DFT results

Within HSE06 with r2SCAN's spin-orbit shift, the MoTe₂/Mo₀.₅W₀.₅S₂ vdW heterojunction is found to have a calculated band gap Eg of Mo₀.₅W₀.₅S₂ of 2.05 eV and a calculated band gap Eg of MoTe₂ of 1.37 eV.
the ZrSeS/antimonene vdW heterojunction was studied in HSE06 with r2SCAN's spin-orbit shift (remark: unreliable, as it has next to no gap), where its calculated band gap Eg of antimonene equals 1.47 eV and its calculated band gap Eg of ZrSeS equals 1.38 eV.
Within HSE06 with r2SCAN's spin-orbit shift, the InSe/BiTeBr vdW heterojunction is found to have a calculated band gap Eg of BiTeBr of 1.41 eV and a calculated band gap Eg of InSe of 2.39 eV.
the GaS/PtSeTe vdW heterojunction was studied in HSE06 with r2SCAN's spin-orbit shift, where its calculated band gap Eg of PtSeTe equals 1.13 eV and its calculated band gap Eg of GaS equals 3.30 eV.
the ZrNCl/SnS vdW heterojunction was studied in HSE06 with r2SCAN's spin-orbit shift (remark: unreliable, as it has next to no gap), where its calculated band gap Eg of SnS equals 2.13 eV and its calculated band gap Eg of ZrNCl equals 2.88 eV.
the Mo₀.₂₅W₀.₇₅Te₂/HfS₂ vdW heterojunction was studied in HSE06 with r2SCAN's spin-orbit shift (remark: unreliable, as it has next to no gap), where its calculated band gap Eg of HfS₂ equals 2.01 eV and its calculated band gap Eg of Mo₀.₂₅W₀.₇₅Te₂ equals 1.22 eV.
Within HSE06 with r2SCAN's spin-orbit shift, the WSi₂N₄/InSe vdW heterojunction is found to have a calculated band gap Eg of InSe of 2.39 eV and a calculated band gap Eg of WSi₂N₄ of 2.73 eV.
the WSeTe/PtSe₂ vdW heterojunction was studied in HSE06 with r2SCAN's spin-orbit shift, where its calculated band gap Eg of PtSe₂ equals 1.74 eV and its calculated band gap Eg of WSeTe equals 1.49 eV.